Within anisotropic Eliashberg theory in r2SCAN, hexagonal BaCaCd4 in P6/mmm, hexagonal is found to have a superconducting temperature by anisotropic Eliashberg theory in r2SCAN of 1.5 K.

L12 AlZr3 was studied in anisotropic Eliashberg theory in r2SCAN, where its superconducting temperature by anisotropic Eliashberg theory in r2SCAN equals 0.7 K. When it is measured, the superconducting temperature is 0.73 K.

Within anisotropic Eliashberg theory in r2SCAN, monoclinic As2Cu3Sr in C2/m, monoclinic is found to have a superconducting temperature by anisotropic Eliashberg theory in r2SCAN of 0.5 K.

rhombohedral BiSc3Te2 in R-3m, rhombohedral was studied in anisotropic Eliashberg theory in r2SCAN, where its superconducting temperature by anisotropic Eliashberg theory in r2SCAN equals 0.0 K.

Cu5Zn2Ge in I4/mmm was studied in anisotropic Eliashberg theory in r2SCAN, where its superconducting temperature by anisotropic Eliashberg theory in r2SCAN equals 0.0 K.

Within anisotropic Eliashberg theory in r2SCAN, hexagonal Ni12P7Y2 in P-6, hexagonal is found to have a superconducting temperature by anisotropic Eliashberg theory in r2SCAN of 0.2 K.